DFT results

formula	case	method	core-level Al 2p3/2 binding-energy shift (relative to the substrate's own line) [eV]
pristine (0001) facet of α-phase Al2O3	surface Al atom (bonded to 6 O; 1.3 Å below the surface's top heavy atom; one of 7 alike)	HSE06 ΔSCF on r²SCAN+rVV10 geometries	-0.04